Q: What does r²SCAN give for Cl₃Eu₆F₁₁ (Pm, no. 6)?
A: The calculated E_gap is 0.00 eV.